WC run on Al₄GaPt (space group Fddd), neutral Pt interstitial, supercell size: 24 atoms finished: density of states within about 0.4 eV of the Fermi level = 0.217 states/eV per atom